Crystal, Symmetry, System, Functional, Remark, Ionization energy [eV]
(11-20)-oriented As1 In3 P2 surface, P3m1, 6.3 Å thin film, r2SCAN, -, 5.3
(110)-oriented rutile-type zinc fluoride surface, -, 13.6 Å thin film, r2SCAN, -, 8.5
12R-lead iodide, R-3m, "2D form, 2-layer-thick film", PBE+D3(BJ), -, 6.2
Bi1 S4 Sb1 Sn1, R3m, "2D form, number of layers: 1", rev-vdW-DF2, doubtful, 6.1
KAgBr2, P-3m1, "(10-10) surface, 14.7 Å film", r2SCAN, -, 5.7
TlAlSSe, R3m, "(11-20) surface, 7.3 Å film", r2SCAN, -, 5.7
ordered InSe0.5S0.5, Cm, "2D form, 2-layer-thick film", r2SCAN+rVV10, -, 6.1
ordered Cd0.5Hg0.5Te, -, "slab model of the (11-20) surface, ~7 Å thick ({110} of the parent cubic lattice), outermost Te replaced by Se", AM05, -, 5.4